{"compound": "bixbyite indium sesquioxide", "system": "Pt_In, S6-symmetric In site, charge +2, 1 unpaired electron, no free-carrier scattering", "method": "r2SCAN + T-matrix and Boltzmann transport", "remark": "this method missed its lab check on dopants that give free carriers; the defect's scattering is probably a little low; leaves out scattering by the defect's spin or reorientation; sensitive to a small gap between the defect's levels", "phononic thermal conductivity at 300 K with 1 × 10¹⁷ defects per cubic centimeter [W/(m·K)]": 13.4, "κ_lat(300 K) at a defect concentration of 1×10¹⁸ cm⁻³ [W/(m·K)]": 13.4, "lattice heat conductivity for 1 × 10¹⁹ defects per cubic centimeter at 300 K [W/(m·K)]": 13.3, "lattice thermal conductivity at 300 K for a defect concentration of 1 × 10²⁰ cm⁻³ [W/(m·K)]": 12.3, "κ_L at 300 K with 1 × 10²¹ defects/cm³ [W/(m·K)]": 8.22}
{"compound": "a-Ga-Zn-O (cation ratio Ga:Zn = 2:1)", "system": "Ga atom (bonded to 5 O; 3.97 Å from the defect) at an O vacancy holding two H (charge 0; as two H on metals; the missing O was bonded to 2 Ga and 1 Zn; nearest metals Ga at 1.7 Å, Ga at 1.9 Å, Zn at 2.0 Å, Zn at 3.0 Å and Ga at 3.1 Å)", "method": "HSE06 on r2SCAN geometries", "remark": "such values missed their lab check; a learned potential made the glass", "quadrupole interaction constant C_Q of the ⁷¹Ga nucleus [MHz]": 15.6}
{"compound": "elementary step CH₃CH(CH₃)NCHCHNC(CH₃)CH₃* + * → CH₃C(CH₃)NCHCH* + CH₃CH(CH₃)N* on Al-terminated Ni₂Al₃(101̄1)", "method": "rev-vdW-DF2", "C-N bond length in the transition state (breaking bond) [Å]": 2.16, "transition-state imaginary-mode wavenumber with immobile slab atoms, sign dropped [cm⁻¹]": 372, "net charge on the adsorbate at the saddle point (Bader partitioning) [e]": -2.93, "zero-point vibrational energy correction to the forward reaction barrier [eV]": -0.09}
{"compound": "gaseous MoH(CH2CHCH2)(CH3)Cp(CO)", "method": "ωB97X-D3(BJ)", "dipole moment [D]": 2.81}
{"compound": "hydrogen-free silicon oxycarbide glass with 9 atomic percent carbon (simulated as Si₄₂C₁₀O₆₄)", "system": "reaction Si-O + CH3OH → Si-OCH3 + H-O of one molecule with one Si-O bond, at one 1.63 Å bond picked as typical, with the attacked Si bonded to 4 O, and the leaving O to 2 Si at an angle of 134° to the bond, with the molecule beside it, before it reacts", "method": "r2SCAN+rVV10", "remark": "the glass is a bond-switching model", "QTAIM charge of the attacked Si center [e]": 3.26, "AIM charge on the departing oxygen atom [e]": -1.63, "Bader charge of the molecule-derived O [e]": -1.18, "q_Bader(transferred H) [e]": 0.63}
{"compound": "amorphous LaAlO3", "system": "one N2 molecule, at one cell's lowest site, centred 2.5 Å from the nearest atom of the undisturbed glass, closest contact N to O 2.54 Å", "method": "r2SCAN+rVV10", "remark": "not checked against measurements; a learned potential made the glass", "solution energy (relative to the free gas, negative if bound) [eV]": 0.57, "ZPE term in the dissolution energy [eV]": 0.06}
{"compound": "N dangling bond (backed by two Si) with Se in place of the N near the interface of nitrided SiO2 on Si0.75Ge0.25(110) strained to Si", "system": "0.2 Å into the Si0.75Ge0.25 from interface 2", "method": "HSE06", "remark": "one site in one model", "M_tot (spin) for charge state 0 [μ_B]": 0.00, "shortest interatomic distance from the Se atom to a bonded neighbour, Si, charge state 0 [Å]": 2.213, "IAO charge on the selenium atom (q = 0) [e]": -0.30}
{"compound": "bare Ge(001)-2×1 surface", "system": "neutral Se atom on Ge's site, 1.28 nm² cell", "method": "r2SCAN+rVV10", "avg. Se-host bond length (top atomic layer) [Å]": 2.56, "average Se–host bond length for Se in the second atomic layer [Å]": 2.59, "mean Se–host bond length in the third atomic layer (between the dimer rows) [Å]": 2.63, "mean bond length of Se to its host neighbors in the third layer below a dimer row [Å]": 2.57, "mean nearest-neighbour Se–host distance in the fourth atomic layer, between dimer rows [Å]": 2.63, "d_avg of the Se–host bonds with Se in atomic layer 6 [Å]": 2.61}
{"compound": "the gas-phase ion-pair formation e⁻ + WFCl5 → WCl5⁺ + F⁻ + e⁻", "method": "CCSD(T)//ωB97X-D3(BJ)", "remark": "not checked against measurements; some of this molecule's thresholds have a large triples correction", "thermochemical threshold at 0 K [eV]": 9.01}
{"compound": "Ge-Ge + O complex at a regular bond near the nitrided GeO₂/Ge(001) interface", "system": "1.1 Å into the Ge from interface 2", "method": "r2SCAN", "remark": "one site in one model; one charge is only metastable; the defect moves or rebonds away from this site; the same calculation in HSE06 missed its lab check", "thermodynamic charge-state transition energy (+1/0) from the top of the germanium valence band [eV]": -1.29}
{"compound": "otherwise H-covered InN(0001)", "system": "reaction NH2* + H* → NH3(g) (recombinative desorption) at two neighbouring top atoms (In-NH2 and In-H), H on three top atoms in four, 1.30 nm² cell", "method": "r2SCAN+rVV10", "remark": "the surface rearranged as it relaxed", "ΔZPE‡ [eV]": -0.08, "ΔZPE of reaction (to separated products) [eV]": 0.02}
{"compound": "reaction Rh(cod)(Cp)* → Rh(cod)* + (Cp)* on Rh(111) precovered with 7.6 O per nm²", "system": "1.57 nm² cell, cod: 1,5-cyclooctadiene", "method": "harmonic transition-state theory on optB88-vdW//rev-vdW-DF2", "remark": "the same calculation in rev-vdW-DF2 missed its lab check on clean surfaces' barriers; the layer rearranges into a higher form than its reference, and a lower one may exist; the layer has a lower arrangement that the search missed; the search may have missed a lower arrangement of the layer; the path may rise further; only an estimate, as no saddle converged; may be too fast, as any rise to the separated fragments isn't counted", "decadic logarithm of the forward rate coefficient in s⁻¹ at 200 °C": 4.2, "decadic logarithm of the forward rate coefficient in s⁻¹ at 300 °C": 5.8, "decadic logarithm of the forward rate coefficient in s⁻¹ at 400 °C": 6.9}